Calculated properties

At the transition-state theory on r2SCAN+rVV10 level, the reaction H2 → H* + H* on Ru(0001), with a full layer of H in fcc hollows (1.01 nm² cell, gas at 10 Pa) (remark: this method missed its lab check on barriers) shows an Ea(from adsorbed state, 250 °C) in the Arrhenius rate law of 0.65 eV, a log10 of the pre-exponential factor for the reaction from the adsorbed state in s⁻¹ at 250 °C of 9.1, a log10 of the surface reaction rate constant relative to the adsorbed state, k in s⁻¹, T = 250 °C of 2.8 and a log10 of the reaction probability per impingement at T = 250 °C of -9.0.
At the rev-vdW-DF2 level, the reaction Ru(Me-amd)(CO)2* → Ru(Me-amd)(CO)* + CO* on Al-terminated RuAl(100) (Me-amd: N,N'-dimethylacetamidinate) (remark: the saddle has no imaginary mode on a rigid slab; the barrier may be too low, as DFT didn't follow the whole path) shows a Ru–C distance in the transition state, breaking bond of 3.12 angstrom, a net adsorbate charge at the transition state from Bader analysis of -3.77 e and a ΔE_ZPE‡ for the forward reaction of -0.06 eV.
According to r2SCAN meta-GGA, ZrO2:Sc (Pca2₁, 6.25% cation-site substitution, 1.56% of O sites vacant for charge balance) ((001)-oriented film at -2% epitaxial strain, biaxial, one Zr30Sc2O63 special quasirandom structure, uniform switching through the t-phase) (remark: not checked against measurements) has a polarization reversal barrier of 31.7 meV per formula unit, an energy difference between the reversed and initial states at fixed dopant positions of 4.9 meV per formula unit and a half the switched polarization along c of 54.4 μC cm⁻².
At the r2SCAN + harmonic transition-state theory level, an O vacancy near the interface of amorphous Al2O3 on amorphous In3GaZn2O8 (0.4 Å into the amorphous In3GaZn2O8 from interface 1, total charge 0, reaction: the O vacancy + H2 → 2 H on its cations) (remark: one path at one site in one model; only H's modes are counted; no tunnelling; not checked against measurements) shows a KIE (kH/kD) of the forward reaction at 125 °C of 4.2, a KIE (kH/kD) of the forward reaction at 400 °C of 2.8, a kinetic isotope effect on the reverse rate constant, kH/kD, at 125 °C of 2.6 and a kinetic isotope effect on the reverse rate constant, kH/kD, at 400 °C of 1.9.